DFT results

Compound & Space group & Case & Functional & Remark & Result \\
\hline
TiSi$_2$(131) surface step TiBr$_3$(ad) → TiBr$_2$(ad) + Br(ad) (Strukturbericht C54, Si/Ti-terminated, cell edges a < b < c) & - & - & harmonic transition-state theory on optB88-vdW//rev-vdW-DF2 & the same calculation in rev-vdW-DF2 missed its lab check on barriers & log10 of the forward rate constant in s⁻¹ (200 °C) 6.7; log10 of the forward rate constant in s⁻¹ (300 °C) 7.7; log10 of the forward rate constant in s⁻¹ (400 °C) 8.4; log10 of the backward rate constant in s⁻¹ (300 °C, per site at unit coverages) 5.8 \\
vdW heterobilayer (top layer SnSe$_2$, bottom layer ZrSe$_2$, 0° twist, AbC BcA stacking) & - & stacking written from the bottom layer up, anion sites capitalized, lattice mismatch fully accommodated by strain & r²SCAN+rVV10 & not checked against measurements & energy relative to AbC AbC stacking 16.49 meV per unit cell; interlayer spacing between the facing atomic planes 3.198 Å; electrostatic potential step (vacuum above minus below) -63.3 mV; interlayer shear mode of rigid layers 11.9 cm-1; interlayer breathing mode of rigid layers 28.3 cm-1; electron transfer from the lower layer to the upper 1.93 ×10¹² cm⁻² \\
the gas-phase dissociative ionization e⁻ + SiH(SiH3)2 → Si(SiH3)2⁺ + H + 2 e⁻ & - & - & B2GP-PLYP-D3(BJ)//ωB97X-D3(BJ) & not checked against measurements & thermochemical threshold energy at 0 K 10.79 eV \\
GaN(10$\bar{1}$0) with all top-layer Ga and N atoms singly terminated by OH and H, respectively & - & etch step *Ga + *OH + HBr(g) → *Ga-Br + H2O(g) (HBr turning OH into H2O), 0.99 nm² surface cell & transition-state theory on HSE06-D3(BJ)//r²SCAN+rVV10 & not checked against measurements; a higher saddle may lie on the way; the saddle covers only a later part of the step & log10 of the rate constant of crossing the barrier in s⁻¹ (from the start of the path, 25 °C) 6.7; log10 of the rate constant of crossing the barrier in s⁻¹ (from the start of the path, 250 °C) 9.3; log10 of the rate constant of crossing the barrier in s⁻¹ (from the start of the path, 600 °C) 10.7 \\
hydroxylated β-Ga2O3(010), with 5.8 terminal OH and 5.8 bridging OH per nm² & - & reaction O-ZnEt* + H2O → O-Zn(OH)* + C2H6 (co-reactant's ligand exchange; following O-H* + ZnEt2 → O-ZnEt* + C2H6; the grafted Zn is bonded to one O and two OH of the surface), 1.37 nm² cell & r²SCAN+rVV10 & not checked against measurements & adsorption energy before reaction (negative if bound) -0.93 eV; reaction energy (from the separated reactants to the separated products) -1.16 eV; reaction energy (from the separated reactants to the separated products, at the best site found) -1.26 eV; reaction energy (from the separated reactants to the adsorbed products, before desorption) -1.41 eV; desorption energy of the gaseous product 0.24 eV \\
L21 AlScNi$_2$ & - & - & DFT (r2SCAN) & not checked against measurements & Fermi surface area summed over both spins 34.1 Å⁻²; mean Fermi velocity 5.37 ×10⁵ m/s; density of states at the Fermi level 0.541 states/(eV atom) \\
phosphorus substituting for sulfur in a free-standing 2H Janus WSSe single layer & - & - & r²SCAN+rVV10 with spin–orbit coupling & such values missed their lab check & transition level above valence band (0/-1) 0.42 eV; transition level below conduction band (0/-1) 1.16 eV; transition level relative to the vacuum level (0/-1) -5.00 eV \\
zinc-blende InP & F-43m & O on P's site, neutral, 1 unpaired electron, 1e20 defects/cm³ & HSE06 (partly with r²SCAN force constants) + T-matrix and Boltzmann transport & the same calculation in r2SCAN missed its lab check; leaves out scattering by the defect's spin or reorientation & mean phonon-defect scattering rate (0.5 THz) 0.014 ns⁻¹; mean phonon-defect scattering rate (1 THz) 0.34 ns⁻¹; mean phonon-defect scattering rate (1.5 THz) 2.9 ns⁻¹; mean phonon-defect scattering rate (2 THz) 20 ns⁻¹; mean phonon-defect scattering rate (3 THz) 15 ns⁻¹ \\
Sb4 cluster adsorbed on the clean ($\bar{1}$11) surface of monoclinic HfO$_2$ & - & non-reacted adsorption configuration & rev-vdW-DF2 & the same calculation in r2SCAN+rVV10 missed its lab check; the flat form isn't level & energy of the heaped or upright form less the flat-lying form -0.47 eV \\
a-In–Ga–Zn–O with cation ratio In:Ga:Zn = 3:1:2 & - & 12 non-hydroxyl O atoms (those within 4 Å of the defect) at interstitial H (charge -1; as a hydroxyl; nearest metals In at 2.6 Å, In at 2.6 Å, Ga at 2.7 Å, Zn at 2.8 Å and In at 3.1 Å) & DFT (r2SCAN) & not checked against measurements; a learned potential made the glass; it may ionize in a larger cell; metals trap two of the electrons, and in HSE06 such forms are almost never as stable as charge +1; without the cell's charged background, about 0.2 eV higher per unit of positive charge & mean initial-state O 1s binding-energy shift (relative to the same atoms without the defect) -0.18 eV \\
O vacancy near the interface of m-HfO$_2$(001) on a-SiO$_2$ & - & interface 2, depth 6.2 Å into a-SiO$_2$, 2 silicon neighbors & DFT (r2SCAN) & one site in one model; a metastable level in HSE06; includes a wider rearrangement of the stack; not converged with the cell's size; the same calculation in HSE06 missed its lab check & transition level above valence band of monoclinic HfO2 (+2/+1) 2.40 eV \\
cubic MgO & Fm$\bar{3}$m & F$_{i}$ defect, -1 charge state, 1 × 10²⁰ defects per cm³, at 300 K within the relaxation time approximation, excluding scattering by free carriers & r²SCAN + T-matrix and Boltzmann transport & this method missed its lab check on dopants that give free carriers; the defect's scattering is probably a little low; may not be converged in the phonon mesh & phonon frequency (below which 50% of the heat is carried) 6.8 THz; phonon mean free path (below which 50% of the heat is carried) 24 nm \\